{"compound": "BeSiAs2", "space_group": "Pna21, no. 33", "method": "r²SCAN", "harmonic mean of the directional hole effective masses [m_e]": 0.293}
{"compound": "ZrRhCoAl", "space_group": "F-43m, no. 216", "method": "HISS", "remark": "not the ground state", "V/N [Å³/atom]": 15}